{"compound": "K2Sn2Se3", "space_group": "P2_13, no. 198", "method": "r2SCAN, quasi-harmonic to first order", "mean linear thermal expansion at 300 K by r2SCAN [10⁻⁶/K]": 27.7, "mean Grüneisen parameter at 300 K by r2SCAN": 1.24, "thermal pressure coefficient at 300 K by r2SCAN [MPa/K]": 1.56}
{"compound": "Fe4Ni3PtSi16", "space_group": "P4/mmm, no. 123", "method": "r2SCAN, quasi-harmonic to first order", "mean linear thermal expansion at 300 K by r2SCAN [10⁻⁶/K]": 8.8, "mean linear thermal expansion from 300 to 1000 K by r2SCAN [10⁻⁶/K]": 10.0, "mean Grüneisen parameter at 300 K by r2SCAN": 1.76, "thermal pressure coefficient at 300 K by r2SCAN [MPa/K]": 4.78}